Calculations on C17H14ClFN2O (space group P-1) with r²SCAN+rVV10 yield a heat of formation of -0.12 eV atom⁻¹.

Calculations on Cu13Pd3 (space group Amm2) with r2SCAN meta-GGA yield a heat of formation of -0.06 eV atom⁻¹.

With r2SCAN meta-GGA, we obtain for CuAgZn5 (space group P4/mmm) a heat of formation of 0.00 eV atom⁻¹.

With r2SCAN meta-GGA, we obtain for ZrSc3O (space group P4/mmm) a heat of formation of -1.18 eV atom⁻¹.

With r2SCAN meta-GGA, we obtain for Y5RuIn4 (space group P4/mmm) a heat of formation of -0.58 eV atom⁻¹.

With r2SCAN meta-GGA, we obtain for Zr10GaSb6 (space group P-31m) a heat of formation of -0.83 eV atom⁻¹.

Calculations on FeHf3 (space group Immm) with r2SCAN meta-GGA yield a heat of formation of 0.00 eV atom⁻¹.

Calculations on Pd3Na2O7 (space group P-1) with r2SCAN meta-GGA yield a heat of formation of -0.88 eV atom⁻¹.

Calculations on C32H30N4O4 (space group P-1) with r²SCAN+rVV10 yield a heat of formation of -0.09 eV atom⁻¹.

Calculations on Ir9Y2Ca (space group R-3m) with r2SCAN meta-GGA yield a heat of formation of -0.54 eV atom⁻¹.

With r2SCAN meta-GGA, we obtain for Zn2Cu15Ca2 (space group R-3m) a heat of formation of -0.09 eV atom⁻¹.

With r²SCAN+rVV10, we obtain for CsCmS2 (space group R-3m) a heat of formation of -2.06 eV atom⁻¹.

Calculations on rhombohedral Fe17Y2N3 with r2SCAN meta-GGA yield a heat of formation of -0.27 eV atom⁻¹.

With r²SCAN+U+rVV10, we obtain for VBrCl2 (space group P-1) a heat of formation of -1.31 eV atom⁻¹.

Calculations on Zn5Pt6Ge (space group Immm) with r2SCAN meta-GGA yield a heat of formation of -0.52 eV atom⁻¹.

Calculations on CuCrP2O8 (space group P2_1/m) with r²SCAN+U yield a heat of formation of -2.06 eV atom⁻¹.